Calculated properties

gaseous Ta(NtBu)H3 (name: (tert-butylimido)trihydridotantalum) was studied in G0W0@ωB97X-D3(BJ)//ωB97X-D3(BJ) (remark: not checked against measurements), where its electron binding energy of occupied level 1, numbered downward from the highest with degenerate levels taken together equals 9.9 eV, its electron binding energy of occupied level 2, numbered downward from the highest with degenerate levels taken together equals 11.0 eV, its electron binding energy of occupied level 3, numbered downward from the highest with degenerate levels taken together equals 12.2 eV, its electron binding energy of occupied level 4, numbered downward from the highest with degenerate levels taken together equals 12.4 eV, its electron binding energy of occupied level 5, numbered downward from the highest with degenerate levels taken together equals 12.7 eV and its electron binding energy of occupied level 6, numbered downward from the highest with degenerate levels taken together equals 13.2 eV.
gaseous Cu(acac)(N2) (name: (acetylacetonato)(dinitrogen)copper) was studied in G0W0@ωB97X-D3(BJ)//ωB97X-D3(BJ) (remark: not checked against measurements), where its electron binding energy of occupied level 1, numbered downward from the highest with degenerate levels taken together equals 8.1 eV, its electron binding energy of occupied level 2, numbered downward from the highest with degenerate levels taken together equals 8.3 eV, its electron binding energy of occupied level 3, numbered downward from the highest with degenerate levels taken together equals 9.2 eV, its electron binding energy of occupied level 4, numbered downward from the highest with degenerate levels taken together equals 9.6 eV, its electron binding energy of occupied level 5, numbered downward from the highest with degenerate levels taken together equals 9.8 eV and its electron binding energy of occupied level 6, numbered downward from the highest with degenerate levels taken together equals 10.5 eV.
gaseous ZnMe2(PMe3) (name: dimethyl(trimethylphosphine)zinc) was studied in G0W0@ωB97X-D3(BJ)//ωB97X-D3(BJ), where its electron binding energy of occupied level 1, numbered downward from the highest with degenerate levels taken together equals 8.4 eV.
Within G0W0@ωB97X-D3(BJ)//ωB97X-D3(BJ), gaseous CF2 (name: difluorocarbene) is found to have an electron binding energy of occupied level 1, numbered downward from the highest with degenerate levels taken together of 12.2 eV, an electron binding energy of occupied level 2, numbered downward from the highest with degenerate levels taken together of 16.7 eV, an electron binding energy of occupied level 3, numbered downward from the highest with degenerate levels taken together of 17.2 eV and an electron binding energy of occupied level 4, numbered downward from the highest with degenerate levels taken together of 19.4 eV.